Computed values

r2SCAN+SOC run on ordered Ba0.5Ca0.5AuAg (P-3m1) finished: formation energy = -0.57 eV/atom